Calculated properties

[r2SCAN+rVV10] Tl2Pb2US6 (space group C2/m): m*_h,b = 0.82 m_0, effective mass of holes in a direction inclined at 11° to [10−1] = 1.8 m_0, effective mass of holes in a direction inclined at 9° to [101] = 6.1 m_0